Na2Li4W3O12 (space group P-1); PBE0 (remark: doubtful: it includes the strain energy of another functional's geometry); E_mix (ref. Li₂WO₄ and Na₂WO₄, both R3̄) 11.87 meV per atom